{"formula": "InGaZnO4 in the amorphous state", "case": "O atom (bonded to 2 In and 1 Zn at 1.93 to 2.12 Å), melt-quench model no. 2, without defects", "xc": "LAK on r²SCAN geometries", "remark": "such values missed their lab check; a learned potential made the glass", "quadrupole coupling C_Q of ¹⁷O [MHz]": 4.73}